First-principles data

r2SCAN+rVV10 gives the In (101)/TiB₂ (101̄1) interface an ideal work of separation of 1.90 J/m², a d_min (film–substrate) of 2.34 Å and a work function difference (In minus TiB₂) of -0.587 eV.
a dielectric-dependent hybrid+SOC gives β-AlGaO3/β-Al0.5Ga1.5O3 on β-Al0.5Ga1.5O3(010) (remark: this method failed a lab check: barrier for holes) a barrier height for holes going from β-AlGaO₃ to β-Al₀.₅Ga₁.₅O₃ of -0.0611 eV.
r2SCAN+rVV10 gives Fm-3m NiO(100) on I-42m Cu2HgSiTe4(001) an ideal work of separation of 0.796 J/m², a d_min (film–substrate) of 1.99 Å and an interfacial dipole energy of -0.300 eV.
r2SCAN+rVV10 gives the Pt (111)/Hf₃Al₃C₅ (0001) interface an ideal work of separation of 4.72 J/m², a d_min (film–substrate) of 2.36 Å and a work function difference (Pt minus Hf₃Al₃C₅) of 2.49 eV.
r2SCAN+rVV10 with HSE06 band edges gives Ibam SiS2(010) on F-43m InP(110) a barrier height for holes going from SiS₂ to InP of -1.47 eV and a barrier height for electrons going from InP to SiS₂ of 1.02 eV.
r2SCAN+rVV10 predicts that the MgO₂H₂ (0001)/CaMg₂Sb₂ (0001) interface has an ideal work of separation of 0.553 J/m², a d_min (film–substrate) of 2.18 Å and an interfacial dipole energy of -3.03 eV.
r2SCAN+rVV10 with HSE06 band edges gives MgGeP₂ (110) on HgCdTe₂ (001) [zincblende (100)] a barrier height for holes going from MgGeP₂ to HgCdTe₂ of -0.517 eV and a barrier height for electrons going from HgCdTe₂ to MgGeP₂ of 1.14 eV.
r2SCAN+rVV10 with HSE06 band edges predicts that PdS (101) on K₂Pt (110) has a barrier height for holes going from PdS to K₂Pt of 0.119 eV and a barrier height for electrons going from K₂Pt to PdS of -0.824 eV.
r2SCAN+rVV10 gives the CuGaS₂ (110)/Sr₂SnS₄ (010) interface, fit 2 an ideal work of separation of 0.694 J/m², a d_min (film–substrate) of 2.34 Å and an interfacial dipole energy of 1.64 eV.
DFT-r2SCAN gives Y4GaN3 in P63/mmc a modulus of rigidity of 84 GPa and an E of 206 GPa.
r2SCAN+rVV10 with HSE06 band edges gives KTaO₃ (110) on CuGaSe₂ (110) a barrier height for holes going from KTaO₃ to CuGaSe₂ of -3.17 eV and a barrier height for electrons going from CuGaSe₂ to KTaO₃ of -1.10 eV.
r2SCAN+rVV10 predicts that the Cu₃Sn (100)/Rh (111) interface has an ideal work of separation of 3.96 J/m², a d_min (film–substrate) of 2.64 Å and a work function difference (Cu₃Sn minus Rh) of -0.499 eV.